Computed values

1. monoclinic PbMnCr2O8 (C2/m): r2SCAN+U electron occupation of the 3d subshell per chromium atom 3.9, occupied Cr 3d band center relative to the valence band maximum -4.81 eV, electron occupation of the 2p subshell per oxygen atom 4.7, occupied O 2p band center relative to the valence band maximum -3.48 eV
2. tetragonal LaCu2GaGe (P4/nmm): DFT-r2SCAN electron occupation of the 4s subshell per gallium atom 1.2, normalized first moment of the occupied Ga 4s projected density of states about EF -6.33 eV, electron occupation of the 4p subshell per gallium atom 2.4, normalized first moment of the occupied Ga 4p projected density of states about EF -2.86 eV, electron occupation of the 4s subshell per germanium atom 1.4, normalized first moment of the occupied Ge 4s projected density of states about EF -8.71 eV
3. YScRhZn (F-43m): DFT-r2SCAN electron occupation of the 4d subshell per yttrium atom 2.4, normalized first moment of the occupied Y 4d projected density of states about EF -2.18 eV, electron occupation of the 3d subshell per scandium atom 1.8, normalized first moment of the occupied Sc 3d projected density of states about EF -1.86 eV, electron occupation of the 4d subshell per rhodium atom 8.4, normalized first moment of the occupied Rh 4d projected density of states about EF -2.49 eV
4. rhombohedral Ba4CaMn2MoO12 (R3m): r2SCAN+U electron occupation of the 5p subshell per barium atom 5.9, occupied Ba 5p band center relative to the valence band maximum -11.00 eV, electron occupation of the 3d subshell per manganese atom 4.8, occupied Mn 3d band center relative to the valence band maximum -3.45 eV, electron occupation of the 4d subshell per molybdenum atom 3.3, occupied Mo 4d band center relative to the valence band maximum -4.97 eV
5. orthorhombic Sr2Zn2In3 (Cmcm): DFT-r2SCAN electron occupation of the 3d subshell per zinc atom 10, normalized first moment of the occupied Zn 3d projected density of states about EF -7.28 eV, electron occupation of the 5s subshell per indium atom 1.4, normalized first moment of the occupied In 5s projected density of states about EF -5.47 eV, electron occupation of the 5p subshell per indium atom 3.0, normalized first moment of the occupied In 5p projected density of states about EF -1.79 eV
6. rhombohedral MgB9N (R-3m): DFT-r2SCAN electron occupation of the 2p subshell per boron atom 2.3, occupied B 2p band center relative to the valence band maximum -4.55 eV, electron occupation of the 2p subshell per nitrogen atom 4.3, occupied N 2p band center relative to the valence band maximum -4.89 eV
7. RbYPo2 (R-3m): r2SCAN+rVV10 electron occupation of the 4p subshell per rubidium atom 6.0, occupied Rb 4p band center relative to the valence band maximum -11.46 eV, electron occupation of the 4d subshell per yttrium atom 1.8, occupied Y 4d band center relative to the valence band maximum -2.10 eV, electron occupation of the 6p subshell per polonium atom 4.8, occupied Po 6p band center relative to the valence band maximum -1.77 eV
8. orthorhombic Ti6RuRh5 (Immm): DFT-r2SCAN electron occupation of the 3d subshell per titanium atom 2.8, normalized first moment of the occupied Ti 3d projected density of states about EF -2.82 eV, electron occupation of the 4d subshell per ruthenium atom 7.4, normalized first moment of the occupied Ru 4d projected density of states about EF -3.22 eV, electron occupation of the 4d subshell per rhodium atom 8.3, normalized first moment of the occupied Rh 4d projected density of states about EF -3.61 eV
9. monoclinic Rb2BiSbO4 (C2): DFT-r2SCAN electron occupation of the 5s subshell per antimony atom 1.4, occupied Sb 5s band center relative to the valence band maximum -6.37 eV, electron occupation of the 5p subshell per antimony atom 1.7, occupied Sb 5p band center relative to the valence band maximum -3.13 eV, electron occupation of the 2p subshell per oxygen atom 5.1, occupied O 2p band center relative to the valence band maximum -2.40 eV
10. orthorhombic TbCo2In (Pmma): DFT-r2SCAN electron occupation of the 5p subshell per indium atom 2.4, normalized first moment of the occupied In 5p projected density of states about EF -2.71 eV
11. tetragonal Ba2IrPt3Sn4 (P-4m2): DFT-r2SCAN electron occupation of the 5s subshell per tin atom 1.5, normalized first moment of the occupied Sn 5s projected density of states about EF -7.61 eV, electron occupation of the 5p subshell per tin atom 2.9, normalized first moment of the occupied Sn 5p projected density of states about EF -3.21 eV
12. C15H12BrN3O (P21): r2SCAN+rVV10 electron occupation of the 2p subshell per nitrogen atom 3.0, occupied N 2p band center relative to the valence band maximum -4.75 eV, electron occupation of the 4p subshell per bromine atom 5.0, occupied Br 4p band center relative to the valence band maximum -1.89 eV